DFT-HSE06 run on NiAl2O4 (space group I41/amd), Hf substituting for Ni, 1 in 4 finished: net spin moment of the cell = 4 μB, largest spin moment on one atom = 1.451 μB